Computed values

According to rev-vdW-DF2, the reaction Mo(N(CH3)2)4(g) + 4 O2(g) → Mo(s) + 8 CO(g) + 12 H2(g) + 2 N2(g) (remark: this method missed its lab check, putting depositions too far uphill) has a ΔE<sub>el</sub> for the reaction of -3.22 eV, a ΔG<sub>rxn</sub> (200 °C, each gas at 1 bar) of -16.99 eV, a ΔG<sub>rxn</sub> (300 °C, each gas at 1 bar) of -19.27 eV and a ΔG<sub>rxn</sub> (400 °C, each gas at 1 bar) of -21.58 eV.
At the optB88-vdW//rev-vdW-DF2 level, the reaction Ru(C6H6)(chd)(g) + Al(CH3)3(g) + 3/14 H2(g) → RuAl(s) + chd(g) + 8/7 C6H6(g) + 15/7 CH4(g) (chd: 1,3-cyclohexadiene) (remark: this method missed its lab check, putting depositions too far uphill) shows a ΔE<sub>el</sub> for the reaction of -3.17 eV, a ΔG<sub>rxn</sub> (200 °C, each gas at 1 bar) of -4.18 eV, a ΔG<sub>rxn</sub> (300 °C, each gas at 1 bar) of -4.39 eV and a ΔG<sub>rxn</sub> (400 °C, each gas at 1 bar) of -4.60 eV.
At the RPBE//rev-vdW-DF2 level, the reaction Mo(N(CH3)2)4(g) + 6 SiH2Cl2(g) → MoSi2(s) + 4 SiHCl3(g) + 4 CH3NCH2(g) + 6 H2(g) (remark: this method missed its lab check, putting depositions too far uphill) shows a ΔE<sub>el</sub> for the reaction of 0.93 eV, a ΔG<sub>rxn</sub> (200 °C, each gas at 1 bar) of -4.03 eV, a ΔG<sub>rxn</sub> (300 °C, each gas at 1 bar) of -4.89 eV and a ΔG<sub>rxn</sub> (400 °C, each gas at 1 bar) of -5.77 eV.
According to rev-vdW-DF2, the reaction Ru(EtCp)2(g) + 28 O3(g) → Ru(s) + 14 CO2(g) + 9 H2(g) + 28 O2(g) (remark: this method missed its lab check, putting depositions too far uphill) has a ΔE<sub>el</sub> for the reaction of -91.02 eV, a ΔG<sub>rxn</sub> (200 °C, each gas at 1 bar) of -106.45 eV, a ΔG<sub>rxn</sub> (300 °C, each gas at 1 bar) of -109.43 eV and a ΔG<sub>rxn</sub> (400 °C, each gas at 1 bar) of -112.38 eV.
At the rev-vdW-DF2 level, the reaction Cu(hfac)(vtms)(g) + 3 Al(CH3)3(g) → CuAl2(s) + Al(hfac)(CH3)2(g) + vtms(g) + 7/8 CH3CCH(g) + 35/8 CH4(g) (hfac: hexafluoroacetylacetonate, vtms: vinyltrimethylsilane, SiC5H12) (remark: this method missed its lab check, putting depositions too far uphill) shows a ΔE<sub>el</sub> for the reaction of -2.91 eV, a ΔG<sub>rxn</sub> (200 °C, each gas at 1 bar) of -4.29 eV, a ΔG<sub>rxn</sub> (300 °C, each gas at 1 bar) of -4.58 eV and a ΔG<sub>rxn</sub> (400 °C, each gas at 1 bar) of -4.86 eV.
At the r2SCAN+rVV10//rev-vdW-DF2 level, the reaction 2 MoSi2(s) + MoH2Cp2(g) → 3 MoC(s) + 4 SiC(s) + 3 CH4(g) (remark: this method missed its lab check, putting depositions too far uphill) shows a ΔE<sub>el</sub> for the reaction of -5.77 eV, a ΔG<sub>rxn</sub> (200 °C, each gas at 1 bar) of -6.89 eV, a ΔG<sub>rxn</sub> (300 °C, each gas at 1 bar) of -7.08 eV and a ΔG<sub>rxn</sub> (400 °C, each gas at 1 bar) of -7.28 eV.
At the r2SCAN+rVV10//rev-vdW-DF2 level, the reaction Ni(tmeda)Cl2(g) + [Al(CH3)3]2(g) → Ni(s) + 2 Al(CH3)2Cl(g) + tmeda(g) + C2H2(g) + 2 H2(g) (tmeda: tetramethylethylenediamine) (remark: this method missed its lab check, putting depositions too far uphill) shows a ΔE<sub>el</sub> for the reaction of 3.53 eV, a ΔG<sub>rxn</sub> (200 °C, each gas at 1 bar) of 0.00 eV, a ΔG<sub>rxn</sub> (300 °C, each gas at 1 bar) of -0.62 eV and a ΔG<sub>rxn</sub> (400 °C, each gas at 1 bar) of -1.24 eV.
According to rev-vdW-DF2, the reaction 5/2 [Al(CH3)2Cl]2(g) + 1/2 [RhCl3]2(g) + 3 H2(g) → RhAl(s) + 4 Al(CH3)Cl2(g) + 6 CH4(g) (remark: this method missed its lab check, putting depositions too far uphill) has a ΔE<sub>el</sub> for the reaction of -7.49 eV, a ΔG<sub>rxn</sub> (200 °C, each gas at 1 bar) of -9.70 eV, a ΔG<sub>rxn</sub> (300 °C, each gas at 1 bar) of -10.21 eV and a ΔG<sub>rxn</sub> (400 °C, each gas at 1 bar) of -10.70 eV.
According to rev-vdW-DF2, the reaction Ni(PF3)4(g) + Si2Cl6(g) + 3 H2(g) → NiSi2(s) + 4 PF3(g) + 6 HCl(g) (remark: this method missed its lab check, putting depositions too far uphill) has a ΔE<sub>el</sub> for the reaction of 5.22 eV, a ΔG<sub>rxn</sub> (200 °C, each gas at 1 bar) of 1.26 eV, a ΔG<sub>rxn</sub> (300 °C, each gas at 1 bar) of 0.49 eV and a ΔG<sub>rxn</sub> (400 °C, each gas at 1 bar) of -0.26 eV.
At the r2SCAN+rVV10//rev-vdW-DF2 level, the reaction Rh(acac)(CO)2(g) + 3/2 CH3OH(g) → Rh(s) + 3/2 HCHO(g) + 3/2 C2H2(g) + 4 CO(g) + 7/2 H2(g) (acac: acetylacetonate) (remark: this method missed its lab check, putting depositions too far uphill) shows a ΔE<sub>el</sub> for the reaction of 10.67 eV, a ΔG<sub>rxn</sub> (200 °C, each gas at 1 bar) of 4.08 eV, a ΔG<sub>rxn</sub> (300 °C, each gas at 1 bar) of 2.96 eV and a ΔG<sub>rxn</sub> (400 °C, each gas at 1 bar) of 1.84 eV.
At the RPBE//rev-vdW-DF2 level, the reaction TiF<sub>4</sub>(g) + 2 Si<sub>2</sub>H<sub>6</sub>(g) → TiSi<sub>2</sub>(s) + 2 SiF<sub>2</sub>(g) + 6 H<sub>2</sub>(g) (remark: this method missed its lab check, putting depositions too far uphill) shows a ΔE<sub>el</sub> for the reaction of 2.11 eV, a ΔG<sub>rxn</sub> (200 °C, each gas at 1 bar) of -0.85 eV, a ΔG<sub>rxn</sub> (300 °C, each gas at 1 bar) of -1.40 eV and a ΔG<sub>rxn</sub> (400 °C, each gas at 1 bar) of -1.96 eV.
At the r2SCAN+rVV10//rev-vdW-DF2 level, the reaction 1/2 [CoCl2]2(g) + 3 SiH3CH3(g) → CoSi2(s) + SiCl2(g) + 3 H2(g) + 3 CH4(g) (remark: this method missed its lab check, putting depositions too far uphill) shows a ΔE<sub>el</sub> for the reaction of -2.51 eV, a ΔG<sub>rxn</sub> (200 °C, each gas at 1 bar) of -4.10 eV, a ΔG<sub>rxn</sub> (300 °C, each gas at 1 bar) of -4.43 eV and a ΔG<sub>rxn</sub> (400 °C, each gas at 1 bar) of -4.76 eV.